Ca₂PtIrO₆ (space group P2₁/c, No. 14) was studied in DFT (r2SCAN), where its magnetic moment equals 0.00 μB per atom. Within DFT (r2SCAN), Ti₄CO₅ (space group C2/m, No. 12) is found to have a magnetic moment of 0.00 μB per atom. NbO(AsO₄) (space group P4/n, No. 85) was studied in DFT (r2SCAN), where its magnetic moment equals 0.00 μB per atom. Ti₃Nb₁₃ (space group Amm2, No. 38) was studied in DFT (r2SCAN), where its magnetic moment equals 0.00 μB per atom.